DFT results

Calculations on a two-dimensional crystal of Al4 In2 S2 Se3 Te1 with DFT-PBE (remark: doubtful: it includes the strain energy of another functional's geometry) yield an energy of mixing from In6TeSe3S2 and Al6TeSe3S2 as such sheets of -15.84 meV/atom.